Simulation summary

Crystal  Symmetry  Case  Functional  Result
CsBiS₂  R3̄m, #166  -  r2SCAN  theoretical density 5.49 g/cm^3; formation energy with respect to competing phases -19 meV/atom; atomization energy per atom 3.12 eV per atom
GdPtSn  P-62m  -  r2SCAN  formation energy -1.14 eV per atom
Cs₃Sb₇  P6₃, #173  -  HSE06  calculated E_g 1.73 eV
Rb₂FeScO₄  Pc, #7  -  r²SCAN+rVV10  max. atomic moment 3.66 μB; J_s 0.00 T; magnetic energy difference ΔE = E_other − E_FM (lowest-energy other order) -4 meV per magnetic atom
KFeSe₂  C2/c, #15  -  r²SCAN+rVV10  calculated direct band gap 1.21 eV
BaCaSb  I4/mmm, #139  element: F  r²SCAN+rVV10  absolute value of the volume change per inserted fluorine atom 9.0 Å^3
MnTcO₃  R32, #155  transition: Néel  r²SCAN+U fit to orders  MFA antiferromagnetic transition temperature T_N by energy-mapping analysis 678 K
Re₂Rh  Cmcm, #63  -  r2SCAN  magnetization M 0.00 μB/atom
Rb2SeCl6  Fm-3m  -  DD-RSH-CAM with spin-orbit coupling  calculated E_g 4.20 eV
Cs2NaTiBr6  Fm-3m  -  r²SCAN+rVV10  formation energy -1.81 eV per atom
LiPF₆  R3̄, #148  -  an optimally tuned hybrid (PBE-based)  calculated optimally tuned hybrid-functional separation between the lowest direct gap and the fundamental gap 0.00 eV; tuned short-range Hartree–Fock exchange fraction 48.8 %; mean-square spread of the Wannier orbital chosen for optimal tuning 2.30 Å²
Mn₅Fe₂Ir₉  I4/mmm, #139  -  r2SCAN  max. atomic moment 3.58 μB; J_s 0.10 T; magnitude of the spin polarization at the Fermi level 33 %; magnetic energy difference ΔE = E_other − E_FM (lowest-energy other order) -179 meV per magnetic atom
NaBeH₃  P2₁2₁2₁, #19  start: r²SCAN  G0W0 from r²SCAN  G0W0-corrected r2SCAN minimum direct band gap 8.38 eV; lowest direct bandgap relative to the fundamental bandgap (one-shot GW from r2SCAN) 0.18 eV
Y₄Cu₅Ge₃  P6̄m2, #187  -  r2SCAN  shear modulus 46 GPa; E-modulus 119 GPa
Gd₂S₃  I4̄2d, #122  -  r²SCAN+rVV10  formation energy -2.37 eV per atom
AgVF7  Cccm  -  r²SCAN+U  formation energy -2.26 eV per atom